Simulation summary

zircon-type HfO4Si, germanium-for-hafnium substitution, charge +1, spin 1/2, about C1 symmetry, nucleus: O with 1 Si at 1.57 Å and 1 Hf at 2.08 Å, 2.56 Å from the atom with the most spin; PBEsol on HSE06 geometries (remark: the sign means little, as η is near 1); e²qQ/h for ¹⁷O: -2.35 MHz